DFT results

## 4H-SiC(000-1):H (one H per top C atom) following adsorption of 1.0 O per square nanometre, 0.98 nm² cell
HSE06//r2SCAN+rVV10 results
remark: a rebuilt layer, which a real surface needn't reach; on the hexagonally stacked one of this polytype's two terraces; r2SCAN+rVV10 missed its lab check on level shifts
highest occupied energy level in the top half of the slab with respect to vacuum: -4.42 eV
lowest unoccupied state in the upper half of the slab, referenced to the vacuum level: -1.41 eV

## InP (110) surface, bare before adsorption, with 10.9 × 10¹⁴ Br atoms/cm² adsorbed, 1.47 nm² cell
HSE06//r2SCAN+rVV10 results
remark: a rebuilt layer, which a real surface needn't reach; r2SCAN+rVV10 missed its lab check on level shifts
highest occupied energy level in the top half of the slab with respect to vacuum: -6.64 eV
lowest unoccupied state in the upper half of the slab, referenced to the vacuum level: -4.96 eV

## β-Si3N4(10-10) with 4.5 NH2 and 4.5 NH per nm², after replacing 4.5 NH2 per nm² by F, 1.32 nm² cell
r2SCAN+rVV10 results
highest occupied energy level in the top half of the slab with respect to vacuum: -6.34 eV
lowest unoccupied state in the upper half of the slab, referenced to the vacuum level: -1.63 eV

## SrO-terminated tetragonal SrTiO3 (001), bare before modification, with 2.5 O/nm² substituted by 2 Br each, 1.21 nm² cell
HSE06//r2SCAN+rVV10 results
remark: a rebuilt layer, which a real surface needn't reach
highest occupied energy level in the top half of the slab with respect to vacuum: -7.48 eV
lowest unoccupied state in the upper half of the slab, referenced to the vacuum level: -4.15 eV

## O adsorbed at 3.1 per nm² on Ge(100)-(2×1) with one H terminating each dimer atom, 1.28 nm² cell
r2SCAN+rVV10 results
remark: a rebuilt layer, which a real surface needn't reach; this method missed its lab check on level shifts
highest occupied energy level in the top half of the slab with respect to vacuum: -5.04 eV
lowest unoccupied state in the upper half of the slab, referenced to the vacuum level: -3.56 eV

## GaN(10-10) whose top Ga and N atoms bear one F and one H respectively, with 3 F substituted for each of 3.0 N per nm², 0.99 nm² cell
HSE06//r2SCAN+rVV10 results
remark: a rebuilt layer, which a real surface needn't reach
highest occupied energy level in the top half of the slab with respect to vacuum: -9.11 eV
lowest unoccupied state in the upper half of the slab, referenced to the vacuum level: -5.26 eV

## clean bixbyite Y2O3(111) with 6.2 O/nm² exchanged for S, 1.94 nm² cell
HSE06//r2SCAN+rVV10 results
remark: a rebuilt layer, which a real surface needn't reach
highest occupied energy level in the top half of the slab with respect to vacuum: -7.04 eV
lowest unoccupied state in the upper half of the slab, referenced to the vacuum level: -3.53 eV

## initially bare Si(100), with buckled dimers (p(2×2)), after adsorbing 6.8 S per nm², 1.18 nm² cell
r2SCAN+rVV10 results
remark: a rebuilt layer, which a real surface needn't reach; this method missed its lab check on level shifts
highest occupied energy level in the top half of the slab with respect to vacuum: -5.96 eV
lowest unoccupied state in the upper half of the slab, referenced to the vacuum level: -4.77 eV

## α-quartz SiO2(10-10) with 7.6 vicinal silanols per nm², after adsorbing 1.5 HF per nm², 1.31 nm² cell
HSE06//r2SCAN+rVV10 results
highest occupied energy level in the top half of the slab with respect to vacuum: -9.22 eV
lowest unoccupied state in the upper half of the slab, referenced to the vacuum level: -1.42 eV